Within optB86b-vdW, Ga₂In₃As₄P (Cm) (remark: doubtful: it includes the strain energy of another functional's geometry) is found to have a formation energy of -0.22 eV/atom.